Simulation summary

## Y5Si3 on Si(001)
r2SCAN with HSE06 band edges results
remark: this method failed its lab check
electron barrier: 0.17 eV
hole barrier: 0.95 eV

## Zr₂Cu/diamond(100)
r2SCAN with HSE06 band edges results
remark: this method failed its lab check
electron barrier: 4.00 eV
hole barrier: 1.30 eV

## Ta(110) deposited on quartz-type SiO₂(0001)
r2SCAN+rVV10 with HSE06 band edges results
electron barrier: 2.46 eV

## YbPd(110) contact to Cu₃TaSe₄(110)
r2SCAN+rVV10 with HSE06 band edges results
remark: this method failed a lab check: a barrier's change between two metals on one substrate
electron barrier: 0.48 eV
hole barrier: 1.91 eV

## Pt₃Te₄/4H-SiC(0001̄)
r2SCAN with HSE06 band edges results
remark: this method failed its lab check
electron barrier: 1.52 eV
hole barrier: 1.61 eV

## single-layer TiS₃/Cr(110) interface
r2SCAN+rVV10 with HSE06 band edges results
remark: the sheet didn't stay whole; this method failed a lab check: a barrier's change between two contacts, against spectra
electron barrier: -0.063 eV
hole barrier: 1.178 eV

## YIn₃/ZnS(110)
r2SCAN with HSE06 band edges results
remark: this method failed its lab check
electron barrier: 1.03 eV
hole barrier: 2.33 eV

## YIn/GaN(0001̄)
r2SCAN with HSE06 band edges results
remark: this method failed its lab check
electron barrier: 0.48 eV
hole barrier: 2.67 eV